First-principles data

hexagonal WV3S8 [P-6m2] by r2SCAN+D3(BJ) -> softest optical mode frequency at q = 0 (negative if unstable) 19.91 cm⁻¹
cubic Hf3ZrCN3 [Pm-3m] by r2SCAN meta-GGA (remark: without LO-TO splitting) -> maximum zone-center phonon frequency (no LO-TO splitting) 566 cm⁻¹
α-Co [P63/mmc], +4.5% shear strain between [1-100] and [0001] by DFT (PBEsol) -> D(E) averaged from about 0.2 eV below to about 0.2 eV above EF 0.858 states/eV per atom, ⟨vF⟩ 3.431 10⁵ m/s, near-EF spin polarization -62.27 %, highest spin magnetic moment among all atomic sites 1.635 μ_B, strain energy 7.547 meV atom⁻¹, shear component of the stress tensor 5.007 GPa [experimental value: unstrained Co (P63/mmc): ordered moment = 1.72 μB (for Co, 0 K, neutron diffraction)]
hexagonal Zr3Ti3Ge2P [P-62m] by PET-OMat-S (machine-learned potential) -> K0 133 GPa
orthorhombic VCu2 [Immm] by HSE06 hybrid DFT -> D(E) averaged from about 0.2 eV below to about 0.2 eV above EF 0.256 states/eV per atom, ⟨vF⟩ 4.613 10⁵ m/s, Hill-averaged shear modulus GH 48.85 GPa, VRH-averaged elastic modulus E 133.8 GPa, Poisson's ratio νH in the Hill approximation 0.369, polycrystalline P-wave velocity 5.380 km s⁻¹
RbNa2BN2 [I4/mmm] by TASK (remark: doubtful) -> harmonic mean of the directional hole effective masses 3.227 m_e
orthorhombic K2TeS2 [Cmc21] by DFT-LDA -> theoretical minimum direct band gap 1.035 eV
orthorhombic ScGaAl2N4 [Cmmm], +2.4% uniaxial strain along [100] by PET-OMat-S (machine-learned potential) -> V/N 9.8 Å³ per atom
tetragonal BeCN2 [I-4m2] by r2SCAN meta-GGA -> softest optical mode frequency at q = 0 (negative if unstable) 366.4 cm⁻¹, directionally averaged lattice thermal conductivity κL at 300 K 50.75 W/(m·K), κ_lat ⊥ c at 300 K 55.98 W/(m·K), lattice thermal conductivity κL along c at 300 K 40.30 W/(m·K), lattice thermal conductivity (κxx + κyy + κzz)/3 at 300 K with one isotope per element 50.87 W/(m·K)
rhombohedral YGaN2 [R3m], on the lattice of ScGaN2 by DFT (PBEsol) -> softest optical mode frequency at q = 0 (negative if unstable) -64.21 cm⁻¹
monoclinic In3Ga4PAs6 [Cm] by DFT (PBEsol) -> V/N 24.5 Å³ per atom
CdIn2SiAsP3 [Cm] by DD-RSH-CAM -> theoretical band gap Eg 1.72 eV
hexagonal VSSe [P63mc] by r2SCAN+rVV10 -> D(E) averaged from about 0.2 eV below to about 0.2 eV above EF 0.472 states/eV per atom, near-EF spin polarization 82.11 %, highest spin magnetic moment among all atomic sites 1.234 μ_B
α-cristobalite GeO2, -1.5% biaxial strain in the (100) plane, other dimensions held by revM06 -> theoretical band gap Eg 7.64 eV [experimental value: unstrained GeO2 (rutile, P42/mnm): band gap = 4.68 eV]
Al2PSb [P3m1], +3% uniaxial strain along [11-20] by TM -> theoretical minimum direct band gap 0.262 eV
tetragonal MgYZn2Al [I-4m2] by HSE06 hybrid DFT -> V/N 19.9 Å³ per atom